DFT results

| crystal | system | functional | remark | thermochemical threshold energy at 0 K [eV] |
|---|---|---|---|---|
| reaction WHF(g) + e⁻ → WH⁻(g) + F(g) | - | CCSD(T)//ωB97X-D3(BJ) | not checked against measurements | 4.58 |
| gas-phase dissociative ionization e⁻ + Ir(acac)(C4H6) → Ir(acac)⁺ + 1,3-C4H6 + 2 e⁻ | acac: acetylacetonato, ligand: butadiene | r2SCAN-D4//ωB97X-D3(BJ) | not checked against measurements; includes a large, rough spin-orbit shift | 11.10 |
| gas-phase dissociative electron attachment e⁻ + SiEt3 → SiEt2 + C2H5⁻ | - | PBE0-D3(BJ)//ωB97X-D3(BJ) | not checked against measurements | 3.01 |
| gas-phase dissociative electron attachment e⁻ + Ir(C4H6) → Ir⁻ + 1,3-C4H6 | ligand: butadiene | PBE0-D3(BJ)//ωB97X-D3(BJ) | not checked against measurements | 0.85 |
| the gas-phase dissociative ionization e⁻ + Al(nPr)Cl → Al(nPr) + Cl⁺ + 2 e⁻ | - | CCSD(T)//ωB97X-D3(BJ) | not checked against measurements | 16.53 |
| gas-phase dissociative attachment (e + InH2(OH2) → H2O + InH2⁻) | - | PBE0-D3(BJ)//ωB97X-D3(BJ) | not checked against measurements | -0.98 |
| appearance of F⁺ from gaseous TiF2(NH2) under electron impact (co-products: TiF(NH2) + 2 e⁻) | - | B2GP-PLYP-D3(BJ)//ωB97X-D3(BJ) | not checked against measurements | 23.85 |
| the gas-phase ion-pair formation e⁻ + Pd(CO)2 → Pd(CO)⁻ + CO⁺ + e⁻ | - | r2SCAN-D4//ωB97X-D3(BJ) | not checked against measurements | 14.81 |